Task: estimate the DFT (LDA) result for ZrCuSiAs in P4/nmm.
Answer: volume 15.4 Å³/atom